DFT results

Formula & Space group & Case & Theory & Calculated minimum vertical band gap [eV] \\
\hline
Ga$_2$S$_2$Te & I4$_1$md & +0.5% uniaxial deformation along [100] & r²SCAN & 2.592 \\